PBEsol gives rhombohedral InN2Y (space group R-3m) (at 4.5 GPa) an atomic volume of 13.0 Å3/atom.